DFT results

Q: What does rVV10 give for ordered NbMo0.5W0.5SSe3 in #25 (superlattice, 1/1 stacking)?
A: The ΔH_f is -0.7 eV/atom.

Task: estimate the rev-vdW-DF2 result for an atomically thin sheet of CoBr2 (cobalt bromide) (two stacked monolayers, same orientation, bromine above deeper-lying bromine) (remark: doubtful: the gap is so narrow that the bands may be crossed or inverted).
Answer: calculated E_g 0.1 eV

Task: estimate the DFT (PBE) result for a sheet of SnSeTe (two layers, parallel, Te over Se) (remark: doubtful).
Answer: WF 5.5 eV

Task: estimate the DFT (LDA) result for a sheet of Cr2Se2Te (two layers, turned 180°, Te over Cr).
Answer: magnetic moment 1.2 μB per atom

Q: What does PW91 give for SnPbSeTe in #123 (remark: doubtful: it includes the strain energy of another functional's geometry)?
A: The ΔH_f is -0.4 eV/atom.

Q: What does DFT (PBE) give for ordered NaSbS1.5Te0.5 in #8?
A: The calculated E_g is 0.9 eV.

Task: estimate the DFT (LDA) result for an atomically thin sheet of NbOS (bilayer, 0° twist, O at the hollow site).
Answer: electronic density of states near the Fermi level (within about 0.2 eV) 1.188 states/eV per atom

Task: estimate the PW91 result for intermetallic RuFe2 in #69.
Answer: magnetic moment 1.9 μB per atom

Task: estimate the PET-OMAD-S (machine-learned potential) result for CsKSn2P2 in P3m1 (1 + 1 superlattice).
Answer: volume 31 Å³/atom

Task: estimate the AM05 result for LiAgF (lithium silver fluoride) in #12 (superlattice, 2/2 stacking).
Answer: ΔH_f -1.6 eV/atom

Q: What does DFT (r2SCAN) give for Na2TaNbO6 in Pmm2 (1 + 1 superlattice)?
A: The ΔH_f is -2.8 eV/atom.

Task: estimate the r²SCAN+rVV10 result for a sheet of Bi2Se3.
Answer: conduction band minimum below the vacuum level 5.0 eV